Calculated properties

1. zirconium chloride (ZrCl), 2D sheet, under an in-plane biaxial strain of +1.6%: GGA-PBEsol mean distance to the nearest neighbour 2.614 Å, height between the outermost atoms 5.745 Å, shortest distance from Cl to its first shell of neighbours 2.614 Å, longest distance from Cl to its first shell of neighbours 2.614 Å